r²SCAN + spin-orbit coupling gives Na$_2$C$_6$O$_4$Br$_2$·4H$_2$O (P$\bar{1}$) a valence spin splitting of 0.00 meV, a valence spin splitting coefficient α of 0.00 eV Å, a conduction spin splitting of 0.00 meV and a conduction spin splitting coefficient α of 0.00 eV Å. r²SCAN + spin-orbit coupling predicts that K$_2$MgBeAs$_2$ (Ibam) has a valence spin splitting of 0.00 meV, a valence spin splitting coefficient α of 0.00 eV Å, a conduction spin splitting of 0.00 meV and a conduction spin splitting coefficient α of 0.00 eV Å. r²SCAN + spin-orbit coupling gives NaLiCeF$_6$ (P$\bar{3}$1c) a valence spin splitting of 0.00 meV, a valence spin splitting coefficient α of 0.00 eV Å, a conduction spin splitting of 0.00 meV and a conduction spin splitting coefficient α of 0.00 eV Å. r²SCAN + spin-orbit coupling predicts that C$_9$H$_{18}$N$_2$O$_2$ (P$\bar{1}$) has a valence spin splitting of 0.00 meV, a valence spin splitting coefficient α of 0.00 eV Å, a conduction spin splitting of 0.00 meV and a conduction spin splitting coefficient α of 0.00 eV Å. r²SCAN + spin-orbit coupling gives C7H16AgN3O4 (P-1, triclinic) a valence spin splitting of 0.00 meV, a valence spin splitting coefficient α of 0.00 eV Å, a conduction spin splitting of 0.00 meV and a conduction spin splitting coefficient α of 0.00 eV Å. r²SCAN + spin-orbit coupling gives Na$_2$ZnPtO$_4$ (P2/m) a valence spin splitting of 0.00 meV, a valence spin splitting coefficient α of 0.00 eV Å, a conduction spin splitting of 0.00 meV and a conduction spin splitting coefficient α of 0.00 eV Å. r²SCAN + spin-orbit coupling predicts that In2TeS4 (I4/m) has a valence spin splitting of 0.00 meV, a valence spin splitting coefficient α of 0.00 eV Å, a conduction spin splitting of 0.00 meV and a conduction spin splitting coefficient α of 0.00 eV Å. r²SCAN + spin-orbit coupling predicts that K$_3$Sc$_3$SnS$_8$ (R$\bar{3}$m) has a valence spin splitting of 0.00 meV, a valence spin splitting coefficient α of 0.00 eV Å, a conduction spin splitting of 0.00 meV and a conduction spin splitting coefficient α of 0.00 eV Å. r²SCAN + spin-orbit coupling gives KMgCoH$_6$ (P312) a valence spin splitting of 97 meV and a conduction spin splitting of 12 meV. r²SCAN + spin-orbit coupling gives Ge$_4$Te$_9$ (Pca2$_1$) a valence spin splitting of 26 meV, a valence spin splitting coefficient α of 0.41 eV Å, a conduction spin splitting of 86 meV and a conduction spin splitting coefficient α of 0.49 eV Å. r²SCAN + spin-orbit coupling gives Na$_3$TaSe$_2$S$_2$ (Fmm2) a valence spin splitting of 0.00 meV, a valence spin splitting coefficient α of 0.05 eV Å, a conduction spin splitting of 6 meV and a conduction spin splitting coefficient α of 0.12 eV Å. r²SCAN + spin-orbit coupling gives lithium thioantimonate (Li$_3$SbS$_4$) (Pmn2$_1$) a valence spin splitting of 0.00 meV and a conduction spin splitting of 0.00 meV. r²SCAN + spin-orbit coupling gives KBeAcF$_6$ (P2$_1$/m) a valence spin splitting of 0.00 meV, a valence spin splitting coefficient α of 0.00 eV Å, a conduction spin splitting of 0.00 meV and a conduction spin splitting coefficient α of 0.00 eV Å. r²SCAN + spin-orbit coupling predicts that C$_{12}$H$_{16}$Cl$_3$Cu$_3$N$_4$ (P$\bar{1}$) has a valence spin splitting of 0.00 meV, a valence spin splitting coefficient α of 0.00 eV Å, a conduction spin splitting of 0.00 meV and a conduction spin splitting coefficient α of 0.00 eV Å. r²SCAN + spin-orbit coupling gives ordered Ba$_2$GeTe$_{2.5}$Se$_{1.5}$ (P1) a valence spin splitting of 0.00 meV, a valence spin splitting coefficient α of 0.13 eV Å, a conduction spin splitting of 0.00 meV and a conduction spin splitting coefficient α of 0.14 eV Å. r²SCAN + spin-orbit coupling predicts that AuIrSe$_4$ (P2/m) has a valence spin splitting of 0.00 meV, a valence spin splitting coefficient α of 0.00 eV Å, a conduction spin splitting of 0.00 meV and a conduction spin splitting coefficient α of 0.00 eV Å. r²SCAN + spin-orbit coupling predicts that C-type InP3O9 (Cc) has a valence spin splitting of 0.00 meV and a conduction spin splitting of 0.00 meV. r²SCAN + spin-orbit coupling gives Na$_2$SrPbCl$_6$ (R3) a valence spin splitting of 0.00 meV, a conduction spin splitting of 71 meV and a conduction spin splitting coefficient α of 0.36 eV Å. r²SCAN + spin-orbit coupling gives CaBeF4 (I41/amd) a valence spin splitting of 0.00 meV, a valence spin splitting coefficient α of 0.00 eV Å, a conduction spin splitting of 0.00 meV and a conduction spin splitting coefficient α of 0.00 eV Å. r²SCAN + spin-orbit coupling predicts that CsMgAuSe$_2$ (Cmme) has a valence spin splitting of 0.00 meV, a valence spin splitting coefficient α of 0.00 eV Å, a conduction spin splitting of 0.00 meV and a conduction spin splitting coefficient α of 0.00 eV Å. r²SCAN + spin-orbit coupling gives Rb$_2$Cr$_2$UO$_{10}$ (P$\bar{1}$) a valence spin splitting of 0.00 meV, a valence spin splitting coefficient α of 0.00 eV Å, a conduction spin splitting of 0.00 meV and a conduction spin splitting coefficient α of 0.00 eV Å. r²SCAN + spin-orbit coupling gives NaTlHgS2 (C2/m) a valence spin splitting of 0.00 meV, a valence spin splitting coefficient α of 0.00 eV Å, a conduction spin splitting of 0.00 meV and a conduction spin splitting coefficient α of 0.00 eV Å. r²SCAN + spin-orbit coupling predicts that 6H-Ba$_4$Sb$_2$O$_9$ has a valence spin splitting of 0.00 meV, a valence spin splitting coefficient α of 0.00 eV Å, a conduction spin splitting of 0.00 meV and a conduction spin splitting coefficient α of 0.00 eV Å. r²SCAN + spin-orbit coupling predicts that Ca2Pt3O8 (R-3m) has a valence spin splitting of 0.00 meV, a valence spin splitting coefficient α of 0.00 eV Å, a conduction spin splitting of 0.00 meV and a conduction spin splitting coefficient α of 0.00 eV Å. r²SCAN + spin-orbit coupling predicts that AgSnSbS$_4$ (Imma) has a valence spin splitting of 0.00 meV, a valence spin splitting coefficient α of 0.00 eV Å, a conduction spin splitting of 0.00 meV and a conduction spin splitting coefficient α of 0.00 eV Å. r²SCAN + spin-orbit coupling predicts that BaSn$_2$Te$_3$ (Pmc2$_1$) has a valence spin splitting of 77 meV, a conduction spin splitting of 41 meV and a conduction spin splitting coefficient α of 0.55 eV Å. r²SCAN + spin-orbit coupling predicts that LaGaOSe$_2$ (Pca2$_1$) has a valence spin splitting of 0.00 meV, a conduction spin splitting of 4 meV and a conduction spin splitting coefficient α of 0.05 eV Å. r²SCAN + spin-orbit coupling gives Tl$_3$Bi$_2$ScTe$_6$ (C2/m) a valence spin splitting of 0.00 meV, a valence spin splitting coefficient α of 0.00 eV Å, a conduction spin splitting of 0.00 meV and a conduction spin splitting coefficient α of 0.00 eV Å. r²SCAN + spin-orbit coupling gives RbThTcN4 (P21/m) a valence spin splitting of 0.00 meV, a valence spin splitting coefficient α of 0.00 eV Å, a conduction spin splitting of 0.00 meV and a conduction spin splitting coefficient α of 0.00 eV Å. r²SCAN + spin-orbit coupling gives AgAlSnS$_4$ (Imma) a valence spin splitting of 0.00 meV, a valence spin splitting coefficient α of 0.00 eV Å, a conduction spin splitting of 0.00 meV and a conduction spin splitting coefficient α of 0.00 eV Å. r²SCAN + spin-orbit coupling gives C$_{12}$H$_9$CoO$_4$ (C2/c) a valence spin splitting of 0.00 meV, a valence spin splitting coefficient α of 0.00 eV Å, a conduction spin splitting of 0.00 meV and a conduction spin splitting coefficient α of 0.00 eV Å. r²SCAN + spin-orbit coupling gives KIn(SO$_4$)$_2$ (C2/m) a valence spin splitting of 0.00 meV, a valence spin splitting coefficient α of 0.00 eV Å, a conduction spin splitting of 0.00 meV and a conduction spin splitting coefficient α of 0.00 eV Å.